Q: What does DFT (r2SCAN) give for Sr4Hf4O11 in Amm2, orthorhombic (lattice fixed to that of Sr4Ti4O11)?
A: The mean distance to the nearest neighbour is 2.090 Å and the mean distance from the Hf site to its first shell of neighbours is 1.999 Å.

Q: What does r²SCAN+D3(BJ) give for AlGeS3 in P-31m, trigonal (lattice fixed to that of InGeS3)?
A: The Poisson's ratio (Hill average) is 0.190.